Calculated properties

HSE06 hybrid DFT run on arsenic dangling bond with three Ga neighbours plus an added F atom, near the interface of a HfO2 on GaAs(110) stack, 1.1 Å inside GaAs from its lower (110) interface with HfO2 (interface 2) (remark: one site in one model; the passivant doesn't stay bonded at the defect; the defect moves or rebonds away from this site; its depth differs with its charge; this method missed its lab check) finished: Fermi contact coupling of 75As at the atom carrying the most spin, charge state -1 = 184.9 MHz